DFT results

3C-carborundum in F-43m, no. 216 / PET-OMat-S (machine-learned potential) / energy relative to the P63mc (form 1) phase -2.24 meV/atom
CoMgO2 in Pmn2_1, no. 31 / PBEsol / maximum first-shell O–neighbour separation r_max 1.974 Å